Q: What does AM05 give for orthorhombic ReRb3O4 (space group No. 44) (-1.2% [001] uniaxial strain)?
A: The mean atomic volume is 22.6 Å³ per atom.

Task: estimate the BLYP result for TaCo4Ge6 (space group I-42m) (remark: doubtful: the average over energy may be far from the value at the Fermi level itself, and can even change the other way).
Answer: near-Fermi-level density of states (DOS, window half-width ≈ 0.4 eV) 0.554 states/eV per atom

Task: estimate the r2SCAN meta-GGA result for trigonal In2SiSTe2 (space group No. 156).
Answer: near-Fermi-level density of states (DOS, window half-width ≈ 0.2 eV) 0.228 states/eV per atom

Q: What does r2SCAN meta-GGA give for tetragonal UGeO4 (space group No. 141)?
A: The magnetization M is 0.33 μB/atom.

Task: estimate the SOGGA result for Sn7Ge7Si2 (space group P3m1) (-2% biaxial strain in the (10-10) plane).
Answer: mean atomic volume 26.3 Å³ per atom

Task: estimate the B3PW91 result for Y2CuAgO4 (space group P-6m2).
Answer: calculated energy gap 3.83 eV

Q: What does GGA-PBEsol give for monoclinic PtSn2NbTe7Se (space group No. 6)?
A: The mean atomic volume is 27.9 Å³ per atom.

Task: estimate the GGA-PBEsol result for Pb3Hg2S4Se (space group R3m).
Answer: mean atomic volume 23.9 Å³ per atom

Q: What does MS-B86bl give for orthorhombic NiCo4 (space group No. 71) ((100) biaxial strain, ε = +2%)?
A: The near-Fermi-level density of states (DOS, window half-width ≈ 0.2 eV) is 0.884 states/eV per atom, the electron spin polarization in an energy window around E_F is -69.23 % and the largest local magnetic moment (spin contribution) is 1.865 μB.

Q: What does mTASK give for triclinic Rb2Sb2TeSe3 (space group No. 1)?
A: The hole conductivity effective mass (directional harmonic mean) is 2.758 m0.

Q: What does HISS give for tetragonal Zr4CoN5 (space group No. 87) (↑↓↑↓ spin stacking of (110) planes)?
A: The calculated energy gap is 0.00 eV.

Task: estimate the GGA-PBEsol result for orthorhombic AlPt3CuTi (space group No. 38) (at the lattice parameters of TiCuAg3Al).
Answer: calculated energy gap 0.00 eV

Q: What does r2SCAN meta-GGA give for hexagonal MnHfC (space group No. 189) ((0001) biaxial strain, ε = -1.6%)?
A: The cell parameter a is 6.010 Å, the unit-cell parameter c is 3.108 Å, the ρ_calc is 12.58 g/cm³, the mean distance to the closest neighbouring atom is 2.261 Å, the minimum first-shell distance around Mn is 2.123 Å and the largest Mn–ligand distance in the first coordination shell is 2.634 Å.

Task: estimate the GGA-PBEsol result for CuGeF6 (space group P-3) (remark: doubtful).
Answer: E_f -1.91 eV per atom

Task: estimate the r2SCAN meta-GGA result for tetragonal GaBa2O3Br (space group No. 129) (pressurized to 3 GPa).
Answer: hole conductivity effective mass (directional harmonic mean) 1.834 m0

Q: What does HSE06 hybrid DFT give for monoclinic AlScLu2O6 (space group No. 12)?
A: The calculated lowest direct bandgap is 5.556 eV and the hole conductivity effective mass (directional harmonic mean) is 1.174 m0.